Calculated properties

AlGaN<sub>2</sub>(0001) covered by Au<sub>2</sub>Pb was studied in r2SCAN with HSE06 band edges (remark: this method failed its lab check), where its Φ<sub>Bn</sub> equals 1.65 eV and its Φ<sub>Bp</sub> equals 2.53 eV.
Within r2SCAN with HSE06 band edges, NbB on N-terminated diamond(001) (remark: this method failed its lab check) is found to have a Φ<sub>Bn</sub> of 3.53 eV and a Φ<sub>Bp</sub> of 1.77 eV.